First-principles data

r2SCAN+rVV10 predicts that rutile TiO2 with 2 Nd for Ti and 1 O vacancy in 12 formula units (lowest arrangement found, stress-free, space group P1, the ideal rutile cell's axes a ≤ b) (remark: this method missed its lab check; the rutile cell is partly reconstructed; the rutile cell can't hold a distortion that may lower it; the cell is polar, so this may be a frozen ferroelectric's response; undoped rutile TiO2 comes out much too soft) has a soft-mode share of the c-axis lattice permittivity of 0.09.